Relaxed structures from a DFT study of C on Si's site near the interface of Al2O3 on 4H-SiC(0001)

They can include metastable forms and reference structures, such as a clean host or a free molecule. Learned potentials proposed many of the starting structures, and made any amorphous part.

A periodic cell (Al50C76H4O81Si74, charge +2), relaxed in r2SCAN:
285
Lattice="11.0974 0 0 -0.4268 11.0892 0 0.2194 0.2714 24.2736" pbc="T T T"
C 8.172 0.78 0.119
C 10.32 3.062 0.218
C 7.309 3.729 0.207
C 4.275 4.42 0.168
C 6.478 6.639 0.217
C 0.435 8.19 0.21
C 5.579 9.611 0.172
C 0.053 0.074 0.29
C 5.169 1.498 0.308
C 3.421 7.493 0.268
C 8.674 8.897 0.25
C 2.581 10.458 0.286
C 2.207 2.318 0.373
C 1.286 5.216 0.369
C 9.457 5.962 0.422
Si 6.48 0.247 0.793
Si 8.602 2.504 0.781
Si 5.603 3.252 0.829
Si 4.734 6.171 0.753
Si 6.887 8.383 0.775
Si 8.996 10.666 0.846
Si 0.454 1.823 0.878
Si 7.726 5.433 0.889
Si 1.699 6.995 0.861
Si 3.918 9.187 0.89
Si 0.868 9.88 0.882
Si 3.487 1.055 0.975
Si 2.634 4.037 0.994
Si 10.702 4.722 1.045
Si 9.91 7.682 0.982
C 6.47 0.277 2.719
C 8.604 2.504 2.72
C 5.604 3.251 2.742
C 4.735 6.207 2.699
C 6.907 8.421 2.703
C 3.475 1.04 2.823
C 0.495 1.785 2.779
C 2.62 4.006 2.844
C 7.734 5.455 2.78
C 1.751 6.948 2.774
C 9.883 7.69 2.84
C 3.89 9.183 2.77
C 0.916 9.908 2.78
C 9.026 10.65 2.75
C 10.722 4.723 2.878
Si 6.896 2.011 3.345
Si 5.188 7.928 3.344
Si 1.761 0.54 3.414
Si 9.874 1.285 3.382
Si 3.916 2.77 3.423
Si 9 4.22 3.415
Si 6.021 4.98 3.369
Si 3.049 5.74 3.406
Si 8.162 7.188 3.393
Si 2.189 8.671 3.404
Si 10.301 9.424 3.411
Si 7.32 10.142 3.359
Si 4.344 10.889 3.397
Si 0.913 3.493 3.453
Si 0.062 6.46 3.452
C 1.775 0.537 5.317
C 9.885 1.283 5.294
C 6.895 2.012 5.263
C 3.915 2.756 5.315
C 0.922 3.49 5.336
C 9.018 4.234 5.305
C 6.032 4.982 5.275
C 3.052 5.72 5.308
C 0.063 6.455 5.335
C 8.166 7.198 5.294
C 5.185 7.928 5.265
C 2.196 8.667 5.308
C 10.308 9.424 5.309
C 7.321 10.14 5.269
C 4.334 10.882 5.293
Si 6.47 0.281 5.87
Si 3.489 1.028 5.919
Si 0.497 1.765 5.936
Si 8.598 2.514 5.894
Si 5.628 3.257 5.888
Si 2.632 3.989 5.93
Si 10.73 4.724 5.935
Si 7.741 5.474 5.902
Si 4.76 6.209 5.909
Si 1.771 6.942 5.937
Si 9.875 7.694 5.921
Si 6.884 8.422 5.905
Si 3.909 9.154 5.912
Si 0.92 9.899 5.931
Si 9.021 10.648 5.905
C 6.468 0.281 7.768
C 3.508 1.023 7.836
C 0.511 1.757 7.836
C 8.602 2.524 7.791
C 5.644 3.265 7.788
C 2.639 3.974 7.827
C 10.736 4.719 7.828
C 7.759 5.484 7.79
C 4.766 6.201 7.81
C 1.771 6.928 7.828
C 9.877 7.699 7.807
C 6.879 8.424 7.813
C 3.909 9.15 7.828
C 0.924 9.89 7.827
C 9.016 10.652 7.816
Si 8.151 0.81 8.353
Si 5.238 1.541 8.357
Si 10.315 2.986 8.432
Si 7.347 3.783 8.42
Si 4.347 4.474 8.423
Si 9.462 5.977 8.437
Si 6.475 6.686 8.442
Si 3.476 7.413 8.444
Si 8.584 8.915 8.438
Si 5.612 9.656 8.441
Si 10.736 11.117 8.444
Si 2.229 2.249 8.461
Si 1.352 5.197 8.452
Si 0.488 8.158 8.452
Si 2.629 10.381 8.454
C 7.97 0.815 10.281
C 5.401 1.494 10.295
C 10.298 2.945 10.33
C 7.369 3.812 10.343
C 4.358 4.431 10.328
C 9.486 5.989 10.316
C 6.482 6.645 10.335
C 3.451 7.358 10.349
C 8.558 8.914 10.323
C 10.687 11.094 10.335
C 2.29 2.207 10.395
C 1.356 5.147 10.362
C 0.493 8.134 10.355
C 5.559 9.495 10.413
C 2.624 10.37 10.368
C 6.559 0.662 10.653
Si 0.515 1.716 10.927
Si 8.565 2.537 10.895
Si 5.702 3.298 10.906
Si 10.719 4.707 10.943
Si 4.782 6.167 10.95
Si 8.919 10.636 10.913
Si 3.615 0.965 10.963
Si 2.659 3.952 10.961
Si 7.831 5.526 11.031
Si 1.742 6.864 10.973
Si 9.867 7.711 10.977
Si 6.9 8.321 11.012
Si 3.819 9.054 10.966
Si 0.884 9.852 10.971
O 5.826 10.682 11.401
H 0.533 1.686 12.403
H 4.753 6.141 12.44
O 8.383 2.41 12.535
O 10.647 4.689 12.528
O 8.975 10.765 12.533
O 3.861 1.006 12.63
O 5.664 3.189 12.578
O 2.822 3.999 12.648
O 1.79 6.819 12.642
O 9.724 7.902 12.63
O 6.892 8.215 12.606
O 3.727 9.135 12.611
O 0.851 9.651 12.616
O 8.059 5.654 12.672
Al 3.936 10.62 13.543
Al 4.105 3.048 13.609
Al 8.106 7.419 13.592
Al 9.506 1.102 13.713
Al 9.397 4.254 13.679
Al 1.835 8.4 13.738
Al 10.088 9.449 13.721
Al 6.944 2.535 13.849
Al 2.512 5.442 13.953
O 10.277 2.676 14.112
O 10.409 11.148 14.384
O 7.842 1.037 14.508
O 7.798 3.857 14.624
O 8.62 8.934 14.618
O 2.583 10.083 14.609
O 5.201 2.099 14.672
O 1.997 1.687 14.822
O 3.955 4.491 14.751
O 2.785 7.1 14.755
O 0.352 8.734 14.814
Al 1.002 11.09 14.906
Al 0.672 2.821 15.039
O 1.25 4.564 14.973
O 5.07 10.477 15.002
O 9.781 5.353 15.053
O 7.577 6.835 15.245
Al 6.616 11.188 15.732
Al 7.94 5.192 15.794
Al 0.138 5.52 16.023
Al 3.798 9.616 16.097
Al 4.72 1.46 16.249
Al 8.092 8.402 16.236
Al 4.453 4.46 16.455
Al 2.805 7.191 16.522
O 10.926 2.412 16.605
O 0.535 10.722 16.627
O 0.957 6.915 16.687
Al 0.316 8.629 16.661
O 6.253 4.403 16.767
O 4.512 8.028 16.812
O 6.387 1.393 16.87
O 2.284 8.917 16.857
O 7.285 10.026 16.86
O 3.456 11.161 16.956
O 4.039 2.833 17.145
O 9.645 8.466 17.168
O 8.922 5.109 17.33
O 3.25 5.573 17.289
Al 0.203 1.011 17.617
Al 6.841 2.951 17.722
O 0.36 4.701 17.655
O 7.257 7.451 17.71
Al 10.038 3.589 17.759
Al 1.894 10.488 17.844
O 8.527 2.658 18.107
Al 5.6 7.791 18.221
O 1.854 1.14 18.356
Al 1.879 5.191 18.445
Al 8.644 6.531 18.375
O 9.615 11.214 18.529
Al 3.281 2.156 18.602
O 0.549 9.094 18.604
Al 7.087 10.328 18.67
O 5.507 9.501 18.871
Al 9.867 9.129 19.006
O 10.675 2.552 19.176
O 2.383 3.585 19.23
O 2.671 10.029 19.33
Al 9.128 1.458 19.406
O 6.141 3.474 19.36
O 9.817 7.278 19.445
O 7.349 0.831 19.531
O 4.597 1.199 19.456
O 5.333 6.473 19.517
O 8.137 9.304 19.603
O 1.678 6.464 19.691
Al 4.283 10.478 19.684
O 8.12 5.536 19.758
Al 1.757 8.446 19.829
Al 6.461 5.136 19.947
Al 1.012 2.843 20.12
Al 5.902 2.059 20.462
O 3.368 8.163 20.593
Al 9.424 6.3 20.932
O 10.175 9.734 20.91
O 1.516 1.367 21.033
Al 4.398 6.914 21.072
O 9.613 1.189 21.196
O 0.646 4.191 21.17
Al 1.492 5.821 21.434
Al 8.502 9.193 21.403
O 4.499 10.347 21.441
Al 11.147 0.271 21.489
O 1.342 9.114 21.515
O 4.412 2.556 21.595
O 3.406 5.479 21.598
O 11.016 6.85 21.747
O 8.271 7.408 21.718
O 7.196 2.344 21.787
O 6.434 5.152 21.781
O 5.716 7.893 21.852
O 9.238 4.697 22.011
Al 3.007 9.34 22.046
O 7.264 10.376 21.962
Al 2.975 1.439 22.128
Al 8.257 0.954 22.381
Al 7.648 3.962 22.514
Al -0.003 8.515 22.545
Al 5.749 9.613 22.479
Al 3.93 4.069 22.608
Al 6.87 6.792 22.563
Al 10.83 4.199 22.731
O 2.744 10.959 23.038
O 0.39 0.361 23.14
O 3.498 8.027 23.11
O 9.377 9.156 23.106
O 2.597 2.818 23.172
O 1.223 5.245 23.215
H 5.361 1.76 23.487
H 9.731 6.284 23.608

A periodic cell (Al50C76H4O81Si74, charge +2), relaxed in r2SCAN:
285
Lattice="11.0974 0 0 -0.4268 11.0892 0 0.2194 0.2714 24.2736" pbc="T T T"
C 8.164 0.782 0.118
C 10.309 3.064 0.218
C 7.298 3.732 0.209
C 4.264 4.426 0.171
C 6.468 6.642 0.222
C 0.421 8.192 0.203
C 5.57 9.615 0.175
C 0.043 0.077 0.284
C 5.158 1.503 0.309
C 3.409 7.501 0.273
C 8.663 8.899 0.254
C 2.569 10.465 0.28
C 2.198 2.323 0.368
C 1.273 5.219 0.371
C 9.443 5.963 0.425
Si 6.47 0.25 0.795
Si 8.591 2.505 0.786
Si 5.593 3.256 0.833
Si 4.724 6.173 0.76
Si 6.874 8.384 0.786
Si 0.443 1.828 0.879
Si 7.715 5.432 0.898
Si 1.685 6.999 0.865
Si 3.908 9.191 0.898
Si 0.858 9.875 0.883
Si 8.982 10.665 0.853
Si 3.476 1.058 0.977
Si 2.624 4.04 0.996
Si 9.898 7.681 0.983
Si 10.686 4.722 1.05
C 6.45 0.284 2.72
C 8.582 2.507 2.724
C 5.583 3.256 2.744
C 4.715 6.213 2.703
C 6.888 8.424 2.712
C 3.453 1.045 2.822
C 0.471 1.79 2.777
C 2.598 4.011 2.844
C 7.716 5.456 2.788
C 1.731 6.952 2.777
C 9.864 7.691 2.842
C 3.871 9.189 2.773
C 0.894 9.909 2.776
C 9.006 10.654 2.756
C 10.698 4.725 2.885
Si 1.735 0.543 3.411
Si 9.849 1.289 3.392
Si 6.875 2.015 3.354
Si 3.894 2.776 3.425
Si 8.977 4.216 3.433
Si 6.001 4.983 3.378
Si 3.028 5.744 3.412
Si 8.143 7.188 3.403
Si 5.168 7.933 3.353
Si 2.17 8.675 3.41
Si 10.279 9.424 3.417
Si 7.297 10.148 3.37
Si 4.325 10.896 3.401
Si 0.892 3.496 3.458
Si 0.041 6.461 3.46
C 1.734 0.54 5.303
C 9.848 1.286 5.301
C 6.862 2.02 5.268
C 3.882 2.765 5.311
C 0.893 3.494 5.338
C 8.986 4.225 5.33
C 6.003 4.99 5.281
C 3.027 5.728 5.31
C 0.04 6.454 5.341
C 8.141 7.196 5.301
C 5.16 7.936 5.27
C 2.173 8.674 5.311
C 10.278 9.424 5.311
C 7.29 10.15 5.28
C 4.304 10.893 5.292
Si 6.433 0.3 5.889
Si 3.444 1.034 5.905
Si 0.459 1.769 5.938
Si 8.556 2.5 5.935
Si 5.594 3.265 5.897
Si 2.602 3.997 5.934
Si 7.71 5.473 5.923
Si 4.733 6.218 5.918
Si 1.748 6.948 5.945
Si 9.85 7.694 5.927
Si 6.861 8.428 5.912
Si 3.886 9.167 5.92
Si 0.889 9.904 5.931
Si 8.99 10.652 5.921
Si 10.701 4.723 5.95
C 6.413 0.3 7.786
C 3.43 1.032 7.792
C 0.458 1.763 7.829
C 8.542 2.489 7.849
C 5.597 3.283 7.787
C 2.601 3.989 7.827
C 10.7 4.714 7.84
C 7.721 5.478 7.812
C 4.736 6.219 7.813
C 1.75 6.938 7.835
C 9.855 7.691 7.809
C 6.861 8.432 7.809
C 3.889 9.172 7.836
C 0.892 9.893 7.822
C 8.98 10.647 7.819
Si 5.135 1.561 8.375
Si 2.169 2.267 8.447
Si 4.308 4.494 8.434
Si 9.427 5.973 8.449
Si 8.571 8.913 8.439
Si 5.605 9.681 8.445
Si 2.594 10.404 8.445
Si 10.701 11.121 8.439
Si 8.086 0.752 8.457
Si 10.256 2.979 8.453
Si 7.292 3.771 8.458
Si 1.316 5.21 8.463
Si 6.443 6.704 8.45
Si 3.458 7.442 8.452
Si 0.463 8.163 8.453
C 4.996 1.727 10.207
C 10.212 2.931 10.341
C 4.304 4.493 10.338
C 9.449 5.983 10.323
C 6.454 6.705 10.344
C 8.579 8.906 10.322
C 10.696 11.097 10.328
C 7.92 0.654 10.396
C 2.174 2.266 10.373
C 7.303 3.792 10.38
C 1.317 5.187 10.371
C 3.473 7.456 10.352
C 0.48 8.145 10.35
C 5.667 9.776 10.379
C 2.604 10.41 10.357
Si 0.442 1.732 10.927
Si 8.469 2.445 10.941
Si 8.983 10.605 10.939
Si 3.468 1.032 10.977
Si 5.62 3.296 10.964
Si 2.611 3.988 10.97
Si 10.67 4.698 10.952
Si 4.762 6.224 10.966
Si 1.754 6.91 10.978
Si 9.867 7.693 10.984
Si 6.91 8.393 11.011
Si 3.907 9.182 10.959
Si 0.895 9.854 10.967
C 6.248 11.018 11.027
Si 7.787 5.536 11.053
O 6.291 0.216 12.218
H 0.492 1.682 12.4
O 10.593 4.677 12.534
H 4.734 6.186 12.456
O 3.727 1.086 12.635
O 8.398 2.442 12.587
O 5.608 3.18 12.621
O 2.778 3.991 12.647
O 1.832 6.858 12.638
O 9.741 7.898 12.63
O 6.905 8.302 12.605
O 3.815 9.22 12.594
O 0.888 9.658 12.607
O 9.048 10.738 12.559
O 7.995 5.717 12.677
Al 4.223 10.746 13.452
Al 3.988 2.883 13.616
Al 8.11 7.447 13.583
Al 9.392 4.166 13.702
Al 1.947 8.444 13.722
Al 10.168 9.438 13.726
Al 9.565 1.066 13.759
Al 6.934 2.472 13.823
Al 2.562 5.421 13.953
O 10.326 2.646 14.137
O 10.514 11.147 14.383
O 7.928 1.038 14.567
O 5.184 1.942 14.63
O 7.778 3.828 14.622
O 8.682 8.941 14.623
O 2.71 10.13 14.562
O 3.947 4.394 14.748
O 2.868 7.087 14.738
O 2.091 1.746 14.791
O 0.441 8.725 14.795
Al 1.127 11.115 14.866
Al 0.722 2.833 15.046
O 1.269 4.577 14.965
O 5.189 10.424 15.023
O 9.785 5.296 15.062
O 7.614 6.846 15.246
Al 7.952 5.183 15.773
Al 6.683 11.178 15.757
Al 0.154 5.523 16.005
Al 3.853 9.611 16.03
Al 8.145 8.403 16.237
Al 4.763 1.429 16.263
Al 4.465 4.433 16.439
Al 2.856 7.183 16.503
O 10.994 2.402 16.616
Al 0.38 8.628 16.635
O 0.621 10.731 16.594
O 1.002 6.906 16.669
O 6.261 4.399 16.76
O 4.554 8.017 16.805
O 2.331 8.91 16.822
O 6.425 1.393 16.877
O 7.351 10.023 16.891
O 3.516 11.129 16.959
O 4.072 2.808 17.145
O 9.704 8.475 17.152
O 8.915 5.085 17.331
O 3.276 5.559 17.278
Al 0.265 0.98 17.593
O 0.367 4.71 17.643
Al 6.877 2.956 17.704
Al 10.065 3.577 17.749
O 7.299 7.451 17.717
Al 1.962 10.475 17.821
O 8.559 2.633 18.083
Al 5.635 7.786 18.207
O 1.899 1.123 18.36
Al 1.892 5.195 18.424
Al 8.659 6.5 18.375
O 9.685 11.213 18.54
Al 3.308 2.156 18.605
O 0.589 9.085 18.592
Al 7.116 10.32 18.682
O 5.545 9.486 18.889
Al 9.905 9.108 18.981
O 10.682 2.579 19.196
O 2.398 3.585 19.22
O 2.709 10.009 19.32
Al 9.167 1.453 19.393
O 6.174 3.466 19.353
O 9.834 7.264 19.433
O 7.382 0.824 19.538
O 4.623 1.192 19.463
O 5.359 6.465 19.509
O 8.185 9.312 19.605
O 1.695 6.46 19.685
Al 4.313 10.472 19.679
O 8.14 5.522 19.768
Al 1.785 8.44 19.819
Al 6.48 5.126 19.942
Al 1.03 2.848 20.119
Al 5.933 2.052 20.452
O 3.384 8.149 20.602
Al 9.435 6.298 20.929
O 10.204 9.706 20.946
O 1.529 1.367 21.036
Al 4.42 6.898 21.051
O 9.629 1.172 21.195
O 0.667 4.191 21.178
Al 1.502 5.824 21.428
Al 8.511 9.19 21.401
O 4.506 10.345 21.444
Al 11.165 0.265 21.481
O 1.364 9.11 21.507
O 4.424 2.559 21.595
O 3.416 5.478 21.598
O 11.025 6.85 21.744
O 8.277 7.403 21.715
O 7.209 2.341 21.789
O 6.44 5.149 21.78
O 5.718 7.886 21.857
O 9.245 4.696 22.018
Al 3.022 9.333 22.039
O 7.267 10.368 21.961
Al 2.995 1.44 22.121
Al 8.266 0.947 22.373
Al 7.654 3.96 22.514
Al -0.008 8.532 22.518
Al 5.753 9.606 22.48
Al 3.936 4.069 22.605
Al 6.877 6.789 22.564
Al 10.837 4.199 22.728
O 2.743 10.958 23.04
O 0.379 0.351 23.142
O 3.497 8.035 23.125
O 9.361 9.155 23.117
O 2.601 2.816 23.171
O 1.223 5.248 23.221
H 5.353 1.766 23.488
H 9.716 6.283 23.611

A periodic cell (Al50C76H4O81Si74, charge +2), relaxed in r2SCAN:
285
Lattice="11.0974 0 0 -0.4268 11.0892 0 0.2194 0.2714 24.2736" pbc="T T T"
C 8.171 0.782 0.116
C 10.317 3.062 0.216
C 7.305 3.731 0.209
C 4.273 4.425 0.171
C 6.474 6.64 0.218
C 0.428 8.191 0.203
C 8.669 8.897 0.249
C 5.577 9.614 0.174
C 0.049 0.076 0.279
C 5.167 1.503 0.309
C 3.418 7.501 0.274
C 2.578 10.466 0.279
C 2.207 2.324 0.369
C 1.281 5.218 0.366
C 9.449 5.961 0.423
Si 6.479 0.248 0.795
Si 8.599 2.504 0.784
Si 5.601 3.255 0.836
Si 4.733 6.171 0.762
Si 6.882 8.381 0.782
Si 8.992 10.664 0.848
Si 0.455 1.825 0.877
Si 7.72 5.432 0.898
Si 1.696 6.998 0.863
Si 3.919 9.191 0.899
Si 0.869 9.876 0.879
Si 3.488 1.057 0.98
Si 2.635 4.039 0.999
Si 10.696 4.72 1.047
Si 9.905 7.679 0.981
C 6.463 0.282 2.719
C 8.593 2.508 2.72
C 5.594 3.253 2.747
C 4.728 6.208 2.707
C 6.897 8.422 2.708
C 9.018 10.652 2.747
C 3.468 1.043 2.826
C 0.487 1.787 2.774
C 2.611 4.008 2.846
C 7.721 5.457 2.788
C 1.742 6.95 2.773
C 9.871 7.688 2.837
C 3.884 9.188 2.775
C 0.908 9.909 2.771
C 10.711 4.725 2.879
Si 1.752 0.541 3.414
Si 9.864 1.288 3.382
Si 6.886 2.014 3.354
Si 3.909 2.772 3.434
Si 8.989 4.223 3.423
Si 6.01 4.976 3.389
Si 3.041 5.742 3.415
Si 8.15 7.188 3.404
Si 5.18 7.928 3.356
Si 2.182 8.673 3.406
Si 10.294 9.421 3.406
Si 7.311 10.143 3.363
Si 4.341 10.892 3.407
Si 0.904 3.495 3.456
Si 0.053 6.461 3.456
C 1.758 0.538 5.309
C 9.867 1.288 5.285
C 6.879 2.017 5.268
C 3.897 2.759 5.323
C 0.907 3.495 5.335
C 9.001 4.242 5.31
C 6.012 4.972 5.298
C 3.038 5.725 5.312
C 0.05 6.459 5.335
C 8.146 7.198 5.304
C 5.17 7.928 5.275
C 2.185 8.67 5.303
C 10.298 9.418 5.294
C 7.307 10.144 5.267
C 4.326 10.889 5.303
Si 6.468 0.292 5.889
Si 3.47 1.03 5.927
Si 0.477 1.769 5.93
Si 8.579 2.521 5.902
Si 5.607 3.244 5.929
Si 2.616 3.995 5.939
Si 10.714 4.731 5.94
Si 7.718 5.473 5.927
Si 4.744 6.208 5.929
Si 1.757 6.949 5.942
Si 9.857 7.696 5.925
Si 6.867 8.431 5.919
Si 3.895 9.16 5.918
Si 0.904 9.899 5.923
Si 9.013 10.645 5.891
C 6.471 0.287 7.785
C 3.475 1.02 7.824
C 0.484 1.763 7.82
C 8.58 2.536 7.786
C 5.609 3.229 7.84
C 2.618 3.985 7.83
C 10.716 4.732 7.828
C 7.722 5.481 7.817
C 4.745 6.199 7.827
C 1.756 6.937 7.831
C 9.852 7.698 7.807
C 6.854 8.438 7.827
C 3.888 9.161 7.824
C 0.904 9.885 7.812
C 9.022 10.636 7.772
Si 8.188 0.801 8.373
Si 5.201 1.482 8.439
Si 2.198 2.26 8.444
Si 10.289 2.999 8.427
Si 9.429 5.978 8.446
Si 8.567 8.928 8.437
Si 2.597 10.389 8.447
Si 10.724 11.119 8.422
Si 7.308 3.769 8.46
Si 4.328 4.465 8.457
Si 1.33 5.21 8.459
Si 6.446 6.709 8.468
Si 3.462 7.427 8.452
Si 0.463 8.159 8.45
Si 5.588 9.688 8.451
C 8.362 0.865 10.205
C 10.28 2.984 10.317
C 9.435 5.995 10.321
C 0.459 8.135 10.348
C 8.543 8.943 10.323
C 10.727 11.102 10.311
C 5.261 1.342 10.356
C 2.209 2.255 10.361
C 7.302 3.796 10.384
C 4.341 4.415 10.359
C 1.33 5.182 10.366
C 6.437 6.747 10.362
C 3.453 7.405 10.354
C 5.532 9.822 10.387
C 2.569 10.384 10.357
Si 0.468 1.744 10.911
Si 8.546 2.539 10.927
Si 10.683 4.739 10.948
Si 8.992 10.635 10.93
Si 3.431 1.001 10.986
Si 5.637 3.184 10.98
Si 2.623 3.978 10.973
Si 4.761 6.178 10.969
Si 1.733 6.895 10.979
Si 9.83 7.711 10.978
Si 6.843 8.48 11.041
Si 3.808 9.117 10.975
Si 0.872 9.838 10.964
C 5.449 11.195 11.015
Si 7.764 5.563 11.053
O 5.991 0.14 12.306
H 0.497 1.702 12.384
O 10.581 4.688 12.529
H 4.716 6.158 12.459
O 3.6 1.091 12.645
O 8.392 2.435 12.567
O 5.588 3.132 12.636
O 1.807 6.848 12.639
O 9.716 7.91 12.624
O 6.876 8.331 12.629
O 3.694 9.187 12.615
O 0.854 9.658 12.603
O 9.042 10.751 12.551
O 2.748 3.987 12.65
O 7.984 5.729 12.68
Al 4.146 10.742 13.493
Al 3.906 2.841 13.643
Al 8.091 7.467 13.583
Al 9.539 1.081 13.741
Al 9.37 4.187 13.695
Al 1.947 8.452 13.706
Al 10.162 9.451 13.719
Al 6.903 2.474 13.824
Al 2.543 5.424 13.95
O 10.3 2.66 14.131
O 10.498 11.168 14.379
O 7.888 1.034 14.54
O 5.125 1.915 14.641
O 7.755 3.832 14.614
O 8.678 8.952 14.625
O 2.681 10.161 14.589
O 3.916 4.382 14.75
O 2.856 7.091 14.736
O 2.077 1.779 14.79
O 0.433 8.733 14.79
Al 1.106 11.141 14.874
Al 0.694 2.851 15.042
O 1.243 4.59 14.963
O 9.762 5.306 15.06
O 5.157 10.406 15.052
O 7.598 6.859 15.246
Al 6.658 11.17 15.746
Al 7.929 5.19 15.768
Al 0.132 5.534 16.004
Al 3.837 9.613 16.062
Al 8.137 8.411 16.235
Al 4.747 1.421 16.282
Al 4.445 4.429 16.436
Al 2.84 7.182 16.501
O 10.976 2.41 16.613
Al 0.369 8.633 16.624
O 0.607 10.746 16.598
O 0.985 6.911 16.669
O 6.244 4.401 16.754
O 4.533 8.012 16.821
O 2.313 8.912 16.829
O 6.417 1.395 16.872
O 7.344 10.03 16.887
O 3.499 11.13 16.992
O 4.063 2.808 17.157
O 9.696 8.48 17.152
O 8.896 5.088 17.327
O 3.258 5.557 17.275
Al 0.248 0.992 17.596
O 0.348 4.718 17.644
Al 6.864 2.96 17.699
Al 10.048 3.584 17.749
O 7.291 7.457 17.719
Al 1.936 10.475 17.838
O 8.546 2.637 18.084
Al 5.627 7.785 18.21
O 1.879 1.129 18.373
Al 1.878 5.196 18.421
Al 8.651 6.505 18.373
O 9.669 11.218 18.539
Al 3.296 2.156 18.611
O 0.581 9.096 18.596
Al 7.111 10.323 18.678
O 5.538 9.49 18.886
Al 9.897 9.112 18.979
O 10.671 2.582 19.194
O 2.386 3.589 19.219
O 2.698 10.012 19.333
Al 9.156 1.457 19.394
O 6.169 3.467 19.352
O 9.829 7.266 19.431
O 7.373 0.826 19.542
O 4.614 1.195 19.468
O 5.356 6.464 19.511
O 8.178 9.313 19.604
O 1.688 6.461 19.683
Al 4.306 10.475 19.676
O 8.138 5.523 19.768
Al 1.779 8.439 19.822
Al 6.478 5.125 19.942
Al 1.021 2.847 20.115
Al 5.933 2.051 20.449
O 3.38 8.146 20.601
Al 9.435 6.298 20.926
O 10.201 9.709 20.94
O 1.527 1.371 21.038
Al 4.42 6.898 21.052
O 9.628 1.174 21.195
O 0.665 4.19 21.177
Al 1.504 5.822 21.424
Al 8.512 9.19 21.398
O 4.507 10.341 21.441
Al 11.164 0.265 21.478
O 1.362 9.108 21.512
O 4.427 2.561 21.596
O 3.417 5.477 21.599
O 11.025 6.847 21.744
O 8.279 7.404 21.715
O 7.209 2.341 21.789
O 6.44 5.147 21.78
O 5.721 7.885 21.854
O 9.246 4.695 22.017
Al 3.023 9.332 22.037
O 7.27 10.368 21.962
Al 2.995 1.441 22.12
Al 8.266 0.948 22.372
Al 7.655 3.96 22.513
Al -0.006 8.527 22.519
Al 5.755 9.605 22.478
Al 3.943 4.07 22.605
Al 6.878 6.788 22.561
Al 10.837 4.199 22.726
O 2.751 10.96 23.04
O 0.389 0.353 23.138
O 3.506 8.037 23.125
O 9.368 9.153 23.113
O 2.609 2.815 23.175
O 1.23 5.245 23.218
H 5.36 1.767 23.488
H 9.716 6.28 23.608
